Crystal  Space group  System  Method  Remark  Result
Hf2MnFeIr2Al2  No. 115  -  PBEsol+DMFT  -  largest persistent d-electron local moment in the paramagnet 1.333 Bohr magnetons; largest instantaneous d-electron local moment 2.178 Bohr magnetons
L12 Pt3Al  -  manganese at the platinum position, 1 in 24  optPBE-vdW  doubtful: it includes the strain energy of another functional's geometry  energy of substitution -0.3 eV